DFT results

r2SCAN meta-GGA run on tetragonal Pd9Nb2Te (space group P4/mmm, #123) finished: real part of the dielectric function at 633 nm = 5.3, imaginary part of the dielectric function at 633 nm = 33